crystal & space group & theory & volume [Å3/atom] \\
\hline
tetragonal Sr$_2$AlBiO$_6$ & I4/m & r2SCAN+D3(BJ) & 12.4 \\